Within HISS, N_O in amorphous In-Ga-Zn-O (In:Ga:Zn = 4:1:1) (site mean, E_F set to the CBM, μ values = ½E(N2) and ½E(O2)) (remark: a learned potential made the glass; not checked against measurements, and a related check on crystals missed) is found to have a charged-state formation energy (q = +1) of 5.96 eV and a charged-state formation energy (q = -1) of 4.24 eV.
Within hybrid DFT (HSE06), N on O's site in amorphous InGaZnO4 (at an O site originally bonded to Zn at 1.97 Å, In at 2.06 Å, In at 2.20 Å, In at 2.21 Å, Fermi level at the conduction band minimum, against ½N2 and ½O2) (remark: a learned potential made the glass; not checked against measurements, and a related check on crystals missed; one site in one model) is found to have a charged-state formation energy (q = +1) of 6.60 eV and a charged-state formation energy (q = -1) of 3.76 eV.
CH2(ads) on CoSi2(111) with Si termination was studied in optB88-vdW//rev-vdW-DF2 (remark: the same calculation in rev-vdW-DF2 missed its lab check), where its formation energy (reference species: CH4(g), H2(g)) equals 0.80 eV.
vacant O site in amorphous In–Ga–Zn oxide (In:Ga:Zn = 3:2:1) (site-averaged, E_F at the CBM, relative to ½O2) was studied in HSE06 (relaxed in HSE06) (remark: a learned potential made the glass; not checked against measurements; some of its traps are shallow in r2SCAN, and may ionise in a larger cell), where its charged-state formation energy (q = 0) equals 3.54 eV.
atomic O on CH2CHCHCH2-precovered Ru(0001) (2.0 CH2CHCHCH2/nm²) (in-plane cell area 1.02 nm²) was studied in r2SCAN+rVV10//rev-vdW-DF2 (remark: the same calculation in rev-vdW-DF2 missed its lab check on clean surfaces), where its formation energy (reference species: H2O(g), H2(g)) equals -0.65 eV and its change in adsorbate binding energy from the clean surface (positive = weakened, negative = strengthened) equals 0.07 eV.
Rh(C2H4)2 on Si-terminated RhSi(011) in the MnP structure, indexed with b < a < c was studied in r2SCAN+rVV10//rev-vdW-DF2 (remark: the same calculation in rev-vdW-DF2 missed its lab check), where its E_form (ref. Rh(s), CH4(g), H2(g)) equals 2.96 eV.
CH3C(CH)CH3 adsorbed on Ni(111) was studied in r2SCAN+rVV10//rev-vdW-DF2 (remark: the same calculation in rev-vdW-DF2 missed its lab check), where its formation energy (reference species: CH4(g), H2(g)) equals 2.97 eV.
SiH3SiH2 adsorbed on Si-terminated IrSi(011) (axes b < a < c) was studied in rev-vdW-DF2 (remark: this method missed its lab check; an adsorbate has partly split), where its formation energy (reference species: SiH4(g), H2(g)) equals -2.03 eV.
cyclic surface species [C(CH2CH3)(Si)CHCHCHCH] on the Si termination of NiSi2(111) was studied in optB88-vdW//rev-vdW-DF2 (remark: the same calculation in rev-vdW-DF2 missed its lab check), where its formation energy relative to CH4(g), SiH4(g) and H2(g) equals 6.30 eV.
NH2 adsorbed on the Mo(110) surface precovered with 7.1 × 10^14 CO/cm² (in-plane cell area 1.12 nm²) was studied in rev-vdW-DF2 (remark: this method missed its lab check on clean surfaces), where its formation energy (reference species: NH3(g), H2(g)) equals -1.23 eV and its change in adsorbate binding energy from the clean surface (positive = weakened, negative = strengthened) equals 0.01 eV.
Within DFT (r2SCAN), an O vacancy near the interface of amorphous Al2O3 on amorphous InGaZnO4 (2.0 Å into the amorphous Al2O3 from interface 1, at a site bonded to 2 Al + 1 In, Fermi level at the VBM of amorphous InGaZnO4, against O2 molecules) (remark: one site in one model; a lower structure may be missing; not checked against measurements) is found to have a ΔH_f (q = +2) of 0.91 eV.
Within r2SCAN+rVV10//rev-vdW-DF2, Ti(NH)F4(ads) on TiN(100) with N/Ti termination (remark: the same calculation in rev-vdW-DF2 missed its lab check) is found to have a reaction energy to form it from solid titanium and gaseous HF, NH3 and H2 of -10.01 eV.
Within r2SCAN+rVV10//rev-vdW-DF2, COH(ads) on TaSi2(10-12) with Si termination (remark: the same calculation in rev-vdW-DF2 missed its lab check) is found to have a formation energy relative to CH4(g), H2O(g) and H2(g) of 1.97 eV.
CH3C(CH)NH(ads) on NiAl(110) with Al/Ni termination was studied in RPBE//rev-vdW-DF2 (remark: the same calculation in rev-vdW-DF2 missed its lab check), where its formation energy relative to CH4(g), NH3(g) and H2(g) equals 3.92 eV.
Within optB88-vdW//rev-vdW-DF2, SiH2Cl/NiSi(111) (Ni/Si termination, acac precoverage 1.9 × 10¹⁴ cm⁻²) (1.54 nm² cell, acac: acetylacetonate) (remark: the same calculation in rev-vdW-DF2 missed its lab check on clean surfaces) is found to have a formation energy relative to SiH4(g), HCl(g) and H2(g) of -1.57 eV.
Within hybrid DFT (HSE06), H interstitial near the m-HfO2(001)/a-SiO2 interface (1.6 Å into the amorphous SiO2 from interface 1, bonded to 1 O at charge +1, bonded to 1 Si at charge -1, Fermi level at the VBM of monoclinic HfO2, against H2 molecules) (remark: one site in one model; not checked against measurements) is found to have a ΔH_f (q = +1) of -4.10 eV.
Within HISS, interstitial H near the interface of ZrO2/SiO2 on Si(001) (1.0 Å into the Si from interface 1, the upper (001) face of Si against SiO2, bonded to 2 Si at charge +1, bonded to 1 Zr at charge -1, Fermi level at the VBM of Si, against H2 molecules) (remark: one site in one model; a lower state of another sort isn't counted; not checked against measurements) is found to have a ΔH_f (q = 0) of 1.67 eV.
Within RPBE//rev-vdW-DF2, atomic carbon adsorbed on Si-terminated NbSi2(10-12) (remark: the same calculation in rev-vdW-DF2 missed its lab check) is found to have a formation energy (reference species: CH4(g), H2(g)) of 2.16 eV.
Within DFT (r2SCAN), self-trapped holes (a peroxide at charge +2) in amorphous In-Ga oxide (In:Ga = 1:1) (on atoms within a few Å of an O site at the top of the valence band, originally bonded to Ga at 1.82 Å, Ga at 1.88 Å, In at 2.26 Å, Fermi level at the conduction band minimum, against the perfect film) (remark: a learned potential made the glass; not checked against measurements, and a related check on crystals missed; a single hole may be bound too weakly; one site in one model) is found to have a charged-state formation energy (q = +1) of 1.75 eV.
Within rev-vdW-DF2, cyclo[CH2CH2CHCHCH] adsorbed on RuSi(110) (CsCl structure) with mixed Ru/Si termination (remark: this method missed its lab check) is found to have a formation energy (reference species: CH4(g), H2(g)) of 4.37 eV.
N_O in amorphous In-Ga-Zn-O (In:Ga:Zn = 2:2:1) (O site with d(O–Zn) = 1.91 Å and d(O–In) = 2.14, 2.18, 2.25 Å in the defect-free cell, ε_F at CBM, μ = ½E(N2) and ½E(O2)) was studied in DD-PBE0 (remark: a learned potential made the glass; not checked against measurements, and a related check on crystals missed; a single hole may be bound too weakly; one site in one model), where its charged-state formation energy (q = 0) equals 4.98 eV.
Within r2SCAN+rVV10//rev-vdW-DF2, RhCl(PF3) adsorbed on Rh(111) with an I precoverage of 4.0 nm⁻² (in-plane cell area 1.01 nm²) (remark: the same calculation in rev-vdW-DF2 missed its lab check on clean surfaces; the slab's lower magnetic state isn't used) is found to have a formation energy w.r.t. Rh(s) + HCl(g) + HF(g) + PH3(g) + H2(g) of -3.30 eV and a change in adsorbate binding energy from the clean surface (positive = weakened, negative = strengthened) of 0.56 eV.
Within HISS, interstitial H near the interface of pseudomorphic Al0.25Ga0.75N on GaN(0001) (2.7 Å into the GaN from interface 1, the Ga face, (0001), of GaN against Al0.25Ga0.75N, bonded to 1 N at charge +1, bonded to 3 Ga at charge -1, Fermi level at the VBM of GaN, against H2 molecules) (remark: one site in one model; not checked against measurements) is found to have a ΔH_f (q = 0) of 3.13 eV and a ΔH_f (q = -1) of 5.55 eV.
amorphous indium zinc oxide (5:1 In:Zn) with one O replaced by F (O site, originally CN = 3 with r(O–In) = 2.04, 2.11, 2.15 Å, E_C − E_F = 0, w.r.t. ½F2 and ½O2) was studied in HISS (remark: a learned potential made the glass; not checked against measurements; one site in one model; includes a lasting rearrangement of the glass), where its charged-state formation energy (q = -1) equals 1.58 eV.
Within DFT (r2SCAN), an O vacancy near the interfaces of HfO2 over SiO2 on Si(001) (2.7 Å into the amorphous HfO2 from interface 2, the first interface of SiO2 with HfO2, at a site bonded to 3 Hf, Fermi level at the VBM of Si, against O2 molecules) (remark: one site in one model; not checked against measurements) is found to have a ΔH_f (q = +1) of 6.33 eV and a ΔH_f (q = 0) of 6.88 eV.
Within DFT (r2SCAN), a-ZrO2/a-Al2O3 interface with a nearby oxygen vacancy (d = 2.0 Å from interface 2 into a-Al2O3, first shell 3 Al / 1 Zr, E_F = E_V (a-ZrO2), μ ref. O2 molecule) (remark: one site in one model; includes a wider rearrangement of the stack; not converged with the cell's size; a lower structure may be missing; not checked against measurements) is found to have a ΔH_f (q = +2) of -0.14 eV.
Within hybrid DFT (HSE06), Cl on O's site in amorphous In-Ga-Zn oxide (In:Ga:Zn = 1:3:2) (mean over sites, Fermi level at the conduction band minimum, against ½Cl2 and ½O2) (remark: a learned potential made the glass; not checked against measurements; some of its traps are shallow in r2SCAN, and may ionise in a larger cell) is found to have a charged-state formation energy (q = -1) of 2.94 eV.
Within RPBE//rev-vdW-DF2, Ti(CH3CH(CH3)O)(CH3C(CH3)O) adsorbed on Al-terminated γ-TiAl(110) (remark: the same calculation in rev-vdW-DF2 missed its lab check; may include the slab's own magnetism) is found to have a reaction energy to form it from solid titanium and gaseous CH4, H2O and H2 of 3.57 eV.
Cl on O's site in amorphous In-Ga-Zn oxide (In:Ga:Zn = 2:1:1) (mean over sites, Fermi level at the conduction band minimum, against ½Cl2 and ½O2) was studied in hybrid DFT (HSE06) (remark: a learned potential made the glass; not checked against measurements; some of its traps are shallow in r2SCAN, and may ionise in a larger cell), where its charged-state formation energy (q = -1) equals 2.95 eV.
Ta(HN(CH3)2)(N(CH3)2)4(NH) adsorbed on N-terminated ε-TaN(10-11) was studied in rev-vdW-DF2 (remark: this method missed its lab check), where its reaction energy to form it from solid tantalum and gaseous CH4, NH3 and H2 equals 5.13 eV.
Within RPBE on r2SCAN geometries, a neutral Mo vacancy in MoSi2 [I4/mmm] (Δμ_i ≤ 0 and vacancy E_f ≥ 0 as the only bounds on the rich limits, no limits from other compounds) (remark: not checked against measurements; may not be converged with the cell's size) is found to have a formation energy in the Mo-rich limit of 3.58 eV and a formation energy in the Si-rich limit of 2.20 eV.
MoH2Cp adsorbed on Si-terminated Mo5Si3(110) was studied in optB88-vdW//rev-vdW-DF2 (remark: the same calculation in rev-vdW-DF2 missed its lab check), where its E_form (ref. Mo(s), CH4(g), H2(g)) equals 3.62 eV.